Computed values

Task: estimate the vdW-DF-cx result for VTaNbC$_3$ (P$\bar{3}$m1) (P$\bar{3}$m1 ordering, 33% unlike pairs).
Answer: theoretical band gap 0.00 eV

Task: estimate the PET-OMat-S (machine-learned potential) result for LaAu3GeAl (P2/m).
Answer: lowest optical phonon at the zone centre (negative if imaginary) -28.55 cm⁻¹

Q: What does PBE give for YGaTe$_2$H$_2$ (Pmm2) (remark: doubtful: it includes the strain energy of another functional's geometry)?
A: The energy of formation is -0.36 eV/atom.

Task: estimate the PBE result for FeCoB$_2$ (Amm2).
Answer: net moment 0.20 μB/atom